Computed values

PET-OMat-S (machine-learned potential) run on Zr6AlSn (Pm-3) finished: ΔE_f = -0.31 eV atom⁻¹